Computed values

Within r2SCAN+rVV10, monoclinic C10H18CoN2O8 (P2_1/c, monoclinic) is found to have an average partial charge on nitrogen by Bader partitioning of -1.31 e, an average partial charge on hydrogen by Bader partitioning of 0.20 e, an average partial charge on cobalt by Bader partitioning of 1.46 e, an average partial charge on carbon by Bader partitioning of 0.77 e and an average partial charge on oxygen by Bader partitioning of -1.26 e. rhombohedral Li3Tm3ZrS8 (R-3m, rhombohedral) was studied in r2SCAN, where its average partial charge on lithium by Bader partitioning equals 0.91 e, its average partial charge on thulium by Bader partitioning equals 1.97 e, its average partial charge on zirconium by Bader partitioning equals 2.23 e and its average partial charge on sulfur by Bader partitioning equals -1.36 e. ZnSb2O3Cl2 (Pnma) was studied in r2SCAN+rVV10, where its average partial charge on zinc by Bader partitioning equals 1.26 e, its average partial charge on antimony by Bader partitioning equals 1.98 e, its average partial charge on oxygen by Bader partitioning equals -1.28 e and its average partial charge on chlorine by Bader partitioning equals -0.68 e. Within r2SCAN+rVV10, Y4AgBiS8 (R3m) is found to have an average partial charge on silver by Bader partitioning of 0.48 e, an average partial charge on yttrium by Bader partitioning of 2.04 e, an average partial charge on bismuth by Bader partitioning of 1.38 e and an average partial charge on sulfur by Bader partitioning of -1.25 e. Within r2SCAN, hexagonal CeIr5 (P6/mmm, hexagonal) is found to have an average partial charge on cerium by Bader partitioning of 1.73 e and an average partial charge on iridium by Bader partitioning of -0.35 e. Within r2SCAN+rVV10, monoclinic C6H4Cl2CuN2S (P2_1/m, monoclinic) is found to have an average partial charge on copper by Bader partitioning of 1.08 e, an average partial charge on carbon by Bader partitioning of 0.16 e, an average partial charge on nitrogen by Bader partitioning of -1.36 e, an average partial charge on hydrogen by Bader partitioning of 0.10 e, an average partial charge on sulfur by Bader partitioning of 1.51 e and an average partial charge on chlorine by Bader partitioning of -0.62 e. monoclinic TlV2O6 (C2/m, monoclinic) was studied in r2SCAN, where its average partial charge on thallium by Bader partitioning equals 1.37 e, its average partial charge on vanadium by Bader partitioning equals 2.28 e and its average partial charge on oxygen by Bader partitioning equals -0.99 e. Within r2SCAN, monoclinic K2TlYO4 (P2/m, monoclinic) is found to have an average partial charge on potassium by Bader partitioning of 0.82 e, an average partial charge on thallium by Bader partitioning of 1.47 e, an average partial charge on yttrium by Bader partitioning of 2.20 e and an average partial charge on oxygen by Bader partitioning of -1.32 e. Within r2SCAN+rVV10, monoclinic Sr2SnBiP (P2_1/m, monoclinic) is found to have an average partial charge on strontium by Bader partitioning of 1.41 e, an average partial charge on tin by Bader partitioning of -0.18 e, an average partial charge on bismuth by Bader partitioning of -0.92 e and an average partial charge on phosphorus by Bader partitioning of -1.72 e. Y6AuSe5 (C2/m) was studied in r2SCAN, where its average partial charge on yttrium by Bader partitioning equals 1.75 e, its average partial charge on gold by Bader partitioning equals -2.58 e and its average partial charge on selenium by Bader partitioning equals -1.58 e. orthorhombic BaRuSb2 (Cmcm, orthorhombic) was studied in r2SCAN+rVV10, where its average partial charge on barium by Bader partitioning equals 1.26 e, its average partial charge on ruthenium by Bader partitioning equals -0.62 e and its average partial charge on antimony by Bader partitioning equals -0.32 e. Within r2SCAN, Cu2Si (Cmmm) is found to have an average partial charge on copper by Bader partitioning of 0.01 e and an average partial charge on silicon by Bader partitioning of -0.02 e. Within r2SCAN+rVV10, wurtz-stannite AgCd2GaSe4 is found to have an average partial charge on silver by Bader partitioning of 0.33 e, an average partial charge on cadmium by Bader partitioning of 0.82 e, an average partial charge on gallium by Bader partitioning of 1.11 e and an average partial charge on selenium by Bader partitioning of -0.77 e. Within r2SCAN+rVV10, potassium struvite (KMgPO4·6H2O) is found to have an average partial charge on potassium by Bader partitioning of 0.90 e, an average partial charge on magnesium by Bader partitioning of 1.78 e, an average partial charge on hydrogen by Bader partitioning of 0.64 e, an average partial charge on phosphorus by Bader partitioning of 3.86 e and an average partial charge on oxygen by Bader partitioning of -1.43 e. Within r2SCAN+rVV10, LaAcI5 (P21/m) is found to have an average partial charge on lanthanum by Bader partitioning of 1.62 e, an average partial charge on actinium by Bader partitioning of 1.81 e and an average partial charge on iodine by Bader partitioning of -0.69 e. Within r2SCAN+rVV10, triclinic C13H13NO4 (P-1, triclinic) is found to have an average partial charge on carbon by Bader partitioning of 0.28 e, an average partial charge on hydrogen by Bader partitioning of 0.21 e, an average partial charge on oxygen by Bader partitioning of -1.25 e and an average partial charge on nitrogen by Bader partitioning of -1.39 e.